Computed values

## clean Ru(0001), (cyclopentadienyl)tris(dimethylamido)hafnium adsorbed on a full inhibitor layer of benzenethiol (bound by PhSH → C6H5S* + ½ H2; 1.9 per nm²), slab cell with a surface area of 1.57 nm²
r2SCAN+rVV10 results
remark: not checked against measurements
non-dissociative adsorption energy (negative if bound): -0.92 eV

## W(110), with half a layer of O in threefold hollows (2×1), MoO2Cl2 adsorbed on a full inhibitor layer of aniline (bound by aniline → C6H6N* + ½ H2; 3.5 per nm²), less one molecule per cell,, 1.70 nm² cell
rev-vdW-DF2//r2SCAN+rVV10 results
remark: not checked against measurements
non-dissociative adsorption energy (negative if bound): -2.13 eV

## amorphous Al2O3 with 7.2 OH/nm², MoO2Cl2 adsorbed on a full inhibitor layer of octylphosphonic acid (bound by OctPO3H2 → OctPO3H2*; 4.5 per nm²), less one molecule per cell,, slab cell with a surface area of 1.11 nm²
optB88-vdW//r2SCAN+rVV10 results
remark: not checked against measurements; includes a rearrangement of the surface; one patch of a glass that a learned potential made; the reference layer relaxed to a lower form; the slab has a lower form
non-dissociative adsorption energy (negative if bound): -0.94 eV

## distorted cubic TaN(100), bare, (benzene)(1,3-cyclohexadiene)ruthenium adsorbed, slab cell with a surface area of 1.54 nm²
RPBE//r2SCAN+rVV10 results
remark: not checked against measurements; a structure isn't fully relaxed; crowded by its periodic images; its electronic state is in doubt; the adsorbed molecule has a nearly broken bond; the ideal slab's distortion is peculiar to this cell
non-dissociative adsorption energy (negative if bound): 0.12 eV

## bare noncrystalline HfO2, (1-ethyl-1,4-cyclohexadiene)(ethylbenzene)ruthenium adsorbed, slab cell with a surface area of 1.19 nm²
ωB97M-V//r2SCAN+rVV10 results
remark: not checked against measurements; one patch of a glass that a learned potential made
non-dissociative adsorption energy (negative if bound): -1.85 eV

## hydroxylated wurtzite ZnO(0001), with 5.6 bridging OH per nm², HfCl4 adsorbed on a full inhibitor layer of (dimethylamino)trimethylsilane (bound by SiMe3(NMe2) + H* → SiC3H9* + C2H7N; 2.8 per nm²), less one molecule per cell,, 1.44 nm² cell
HSE06-D3(BJ)//r2SCAN+rVV10 results
remark: not checked against measurements; includes a rearrangement of the surface; the polar slab has an unscreened field
non-dissociative adsorption energy (negative if bound): -3.90 eV

## wurtzite-structure (B4) CoO(0001) with 5.7 bridging OH per nm², standing in for the native oxide of cobalt, tetrakis(dimethylamido)hafnium adsorbed on a full inhibitor layer of 3-hexyne (bound by hexyne + H* → C6H11*; 2.8 per nm²), less one molecule per cell,, slab cell with a surface area of 1.40 nm²
HSE06-D3(BJ)//r2SCAN+rVV10 results
remark: not checked against measurements; it binds more strongly between the inhibitors
non-dissociative adsorption energy (negative if bound): -0.95 eV

## clean Pt(111), MoO2Cl2 adsorbed on a full inhibitor layer of pyridine (bound by pyridine → C5H4N* + ½ H2; 4.2 per nm²), less one molecule per cell,, slab cell with a surface area of 1.67 nm²
optB88-vdW//r2SCAN+rVV10 results
remark: not checked against measurements
non-dissociative adsorption energy (negative if bound): -1.40 eV

## amorphous SiO2 with 4.1 OH/nm², H2 adsorbed on a full inhibitor layer of dichlorodimethylsilane (bound by SiMe2Cl2 + H* → SiC2H6Cl* + HCl; 2.8 per nm²), slab cell with a surface area of 1.45 nm²
r2SCAN+rVV10 results
remark: this method missed its lab check on layers' densities and losses; one patch of a glass that a learned potential made; the slab has a lower form
non-dissociative adsorption energy (negative if bound): -0.06 eV

## clean Cu(111), tricarbonyl(trimethylenemethane)ruthenium adsorbed on a full inhibitor layer of imidazole (bound by imidazole → C3H3N2* + ½ H2; 6.1 per nm²), slab cell with a surface area of 1.48 nm²
r2SCAN+rVV10 results
remark: not checked against measurements
non-dissociative adsorption energy (negative if bound): -0.45 eV

## clean TiN(100), MoCl5 adsorbed on a full inhibitor layer of benzenethiol (bound by PhSH → C6H5S* + ½ H2; 2.8 per nm²), slab cell with a surface area of 1.78 nm²
rev-vdW-DF2//r2SCAN+rVV10 results
remark: not checked against measurements
non-dissociative adsorption energy (negative if bound): -2.45 eV

## bare C54-TiSi2(001) slab, MoCl5 adsorbed on a full inhibitor layer of ethanol (bound by EtOH → C2H5O* + H*; 5.1 per nm²), less one molecule per cell,, slab cell with a surface area of 1.57 nm²
r2SCAN+rVV10 results
remark: not checked against measurements; the slab has a lower form
non-dissociative adsorption energy (negative if bound): -2.66 eV